Simulation summary

With HSE03, we obtain for the (100) surface of Ag4Al3 (Immm) (6.1 Å film) a calculated band gap of 0.00 eV.
Calculations on FeMn₅Ni₈Pt₂ (#2) with DFT-PBEsol yield a density of states within about 0.4 eV of the Fermi level of 1.211 states/eV per atom, a spin polarisation near the Fermi level of 13.26 %, a largest spin moment on one atom of 3.245 μB and an energy of mixing from Fe3PtNi4 and Mn3PtNi4 in the C2/m structure of 5.714 meV/atom.
Calculations on a neutral missing P atom (v(P)) (site 2 of 2) in β-KP₂SbSe₆ (40-atom supercell, elemental reference states) with DFT-PBEsol yield a defect formation energy of 1.60 eV.
With hybrid DFT (HSE06), we obtain for Ga₆Sr (#125) a density of states within about 0.4 eV of the Fermi level of 0.201 states/eV per atom.
With DFT-PBEsol, we obtain for Cs₂S₂Zn (#72) a calculated widest gap near the Fermi level of 2.681 eV and a calculated gap between filled and empty levels of 2.681 eV.
Calculations on Pt on the Ir site (Pt(Ir)) (next to 1 Co and 6 La) in AuCoIr₂La₆ (#146) (1 of 6 replaced) with r2SCAN+rVV10 yield a density of states within about 0.4 eV of the Fermi level of 0.792 states/eV per atom.
With DFT (r2SCAN), we obtain for CuMg₃Pd (#63) a lattice constant a of 4.476 Å, a lattice constant b of 16.81 Å, a lattice constant c of 4.474 Å, a density of 4.793 g/cm³, a mean distance to the nearest neighbour of 2.702 Å and a shortest distance between two atoms of 2.692 Å.
With DFT-PBEsol, we obtain for Rb2K2LiAgAs2 (P-1) a volume of 30.7 Å³ per atom.
Calculations on N on the O site (N(O)) in AuOSeY (#67) (1 of 8 replaced) with hybrid DFT (HSE06) (remark: doubtful: the k-mesh, or the interpolation on it, may be too coarse) yield a calculated widest gap near the Fermi level of 1.228 eV.
Calculations on AuMgSc (#189) with DFT (LDA) yield a density of states within about 0.4 eV of the Fermi level of 0.843 states/eV per atom.
Calculations on the (110) facet of Ti₃V (#63) (10.8 Å slab) with DFT-PBEsol yield a density of states within about 0.2 eV of the Fermi level of 1.442 states/eV per atom.
With hybrid DFT (HSE06), we obtain for the (100) facet of Al₂InZn₂ (#139) (9.9 Å slab) (remark: doubtful) a density of states within about 0.2 eV of the Fermi level of 0.328 states/eV per atom.